Computed values

BiGeSbO₆ [P312, No. 149], Be substitutional on Bi by the study of a defect (r2SCAN, against HSE06's band edges, with one trapped carrier's self-interaction removed) -> E_form (mid-gap Fermi level, growth conditions favoring the defect) 2.13 eV
lithium silver strontium fluoride LiAg₂₄Sr₇F₄₈ [Cmm2, No. 35] by DFT-HSE06 -> density 4.92 g cm⁻³, ΔE vs. competing phases 40 meV per atom